First-principles data

1. adsorbed CH3I on Mo(321): RPBE//rev-vdW-DF2 (remark: the same calculation in rev-vdW-DF2 missed its lab check on binding energies) harmonic ΔG_ads at 200 °C, 10 Pa 0.45 eV, harmonic ΔG_ads at 300 °C, 10 Pa 0.67 eV, harmonic ΔG_ads at 400 °C, 10 Pa 0.89 eV